First-principles data

Formula; Space group; Case; measured; Functional; Result
CdCu2SnSr; Cm; NM calculation; -; r2SCAN meta-GGA; "volumetric mass density 6.64 g cm⁻³; E_coh per atom 3.03 eV per atom; density of states at the Fermi level 0.40 per eV per atom"
Sb4Te3; R-3m; -; -; r2SCAN+rVV10; "volumetric mass density 6.41 g cm⁻³; energy relative to competing phases 2 meV/atom; E_coh per atom 2.76 eV per atom; density of states at the Fermi level 0.04 per eV per atom"
HfMn6Sn6; P6/mmm; -; -; r2SCAN meta-GGA; "volumetric mass density 8.34 g cm⁻³; energy relative to competing phases 13 meV/atom; E_coh per atom 3.58 eV per atom; density of states at the Fermi level 0.77 per eV per atom"
cubic hafnium vanadate; Pa-3; -; -; r2SCAN+U; "volumetric mass density 3.73 g cm⁻³; energy relative to competing phases -39 meV/atom"
Mn3CoP4; Pm; -; -; r2SCAN meta-GGA; "volumetric mass density 5.97 g cm⁻³; energy relative to competing phases 25 meV/atom; E_coh per atom 4.04 eV per atom; density of states at the Fermi level 0.23 per eV per atom"
Na4BaSb2; R-3m; -; -; r2SCAN+rVV10; "volumetric mass density 3.61 g cm⁻³; energy relative to competing phases 13 meV/atom; E_coh per atom 2.53 eV per atom"
Mg3SSe2; P-3m1; -; -; r2SCAN meta-GGA; "volumetric mass density 3.73 g cm⁻³; energy relative to competing phases 19 meV/atom; E_coh per atom 3.71 eV per atom"
BCuSSe; Cc; -; -; r2SCAN meta-GGA; "volumetric mass density 4.99 g cm⁻³; energy relative to competing phases 35 meV/atom; E_coh per atom 4.20 eV per atom"
Ca2Zn(PO4)2·2H2O; P-1; -; -; r2SCAN+rVV10; "volumetric mass density 3.38 g cm⁻³; energy relative to competing phases -10 meV/atom; E_coh per atom 5.00 eV per atom"
MgCu2-type SrAl2; Fd-3m; -; SrAl2 (orthorhombic, Imma): density 3.12 g/cm³; r2SCAN meta-GGA; "volumetric mass density 3.34 g cm⁻³; energy relative to competing phases 15 meV/atom; E_coh per atom 3.28 eV per atom; density of states at the Fermi level 0.44 per eV per atom"
FeMn; Pmma; -; -; r2SCAN meta-GGA; "volumetric mass density 6.88 g cm⁻³; energy relative to competing phases 138 meV/atom; E_coh per atom 3.81 eV per atom; density of states at the Fermi level 0.57 per eV per atom"
HgCd4Te5; I-4; -; -; r2SCAN+rVV10; "volumetric mass density 6.18 g cm⁻³; energy relative to competing phases 3 meV/atom; E_coh per atom 2.30 eV per atom"
CaO4Pd3; Pm-3n; -; -; r2SCAN meta-GGA; "volumetric mass density 7.35 g cm⁻³; energy relative to competing phases -103 meV/atom; E_coh per atom 4.56 eV per atom"
CuGaMo2O8; C2/c; -; -; r2SCAN meta-GGA; "volumetric mass density 5.92 g cm⁻³; energy relative to competing phases -3 meV/atom; E_coh per atom 5.26 eV per atom"
NbO6V2; Amm2; -; -; r2SCAN+U; "volumetric mass density 5.01 g cm⁻³; energy relative to competing phases 4 meV/atom"
PbTh2N2; I4/mmm; -; -; r2SCAN meta-GGA; "volumetric mass density 9.65 g cm⁻³; energy relative to competing phases -24 meV/atom; E_coh per atom 6.41 eV per atom; density of states at the Fermi level 0.32 per eV per atom"
AgInSe4Zn2; I-42m; -; -; r2SCAN+rVV10; "volumetric mass density 5.59 g cm⁻³; energy relative to competing phases 15 meV/atom; E_coh per atom 3.15 eV per atom"
O10Sc2Se3; P2_1/c; -; -; r2SCAN+rVV10; "volumetric mass density 3.74 g cm⁻³; energy relative to competing phases -19 meV/atom; E_coh per atom 4.89 eV per atom"
AlHNaP; P3m1; -; -; r2SCAN meta-GGA; "volumetric mass density 1.94 g cm⁻³; energy relative to competing phases 20 meV/atom; E_coh per atom 3.17 eV per atom"
GeNiO3; R-3; -; -; r2SCAN meta-GGA; "volumetric mass density 6.19 g cm⁻³; energy relative to competing phases 25 meV/atom; E_coh per atom 4.95 eV per atom"
KIrAs; P4/nmm; -; -; rev-vdW-DF2; "volumetric mass density 6.16 g cm⁻³; energy relative to competing phases 21 meV/atom; density of states at the Fermi level 0.57 per eV per atom"
CFe3Sn; Pm-3m; -; -; DFT (PBEsol); "volumetric mass density 9.16 g cm⁻³; energy relative to competing phases -24 meV/atom; density of states at the Fermi level 0.70 per eV per atom"
BrCa4FN2; Pm; -; -; r2SCAN meta-GGA; "volumetric mass density 3.07 g cm⁻³; energy relative to competing phases 62 meV/atom; E_coh per atom 4.41 eV per atom"
As7Cu9Mn3Nd2; P-6; -; -; r2SCAN meta-GGA; "volumetric mass density 7.65 g cm⁻³; energy relative to competing phases 32 meV/atom; density of states at the Fermi level 0.08 per eV per atom"
Ge2Na2O7Pb2; P-3; -; -; r2SCAN meta-GGA; "volumetric mass density 6.01 g cm⁻³; energy relative to competing phases -2 meV/atom; E_coh per atom 4.45 eV per atom"
Pb2ScSbO6 (lead scandium antimonate); Imm2; -; -; r2SCAN meta-GGA; "volumetric mass density 8.30 g cm⁻³; energy relative to competing phases 23 meV/atom; E_coh per atom 4.98 eV per atom"
Tm5TaN6; C2/m; -; -; r2SCAN meta-GGA; "volumetric mass density 11.94 g cm⁻³; energy relative to competing phases 19 meV/atom; density of states at the Fermi level 0.19 per eV per atom"
AsISr2; R-3m; -; -; r2SCAN+rVV10; "volumetric mass density 4.42 g cm⁻³; energy relative to competing phases -57 meV/atom; E_coh per atom 3.81 eV per atom"
Fe5Ge2; R-3m; -; -; r2SCAN+rVV10; "volumetric mass density 8.30 g cm⁻³; energy relative to competing phases 46 meV/atom; E_coh per atom 4.72 eV per atom; density of states at the Fermi level 0.44 per eV per atom"
FeO8ScW2; P-1; -; -; r2SCAN+U; volumetric mass density 7.17 g cm⁻³
GaNiSn; F-43m; -; -; r2SCAN meta-GGA; "volumetric mass density 7.95 g cm⁻³; energy relative to competing phases 44 meV/atom; E_coh per atom 3.82 eV per atom; density of states at the Fermi level 0.31 per eV per atom"
Cl7Cs3Mg2; I4/mmm; -; -; r2SCAN meta-GGA; "volumetric mass density 3.28 g cm⁻³; energy relative to competing phases 10 meV/atom; E_coh per atom 3.48 eV per atom"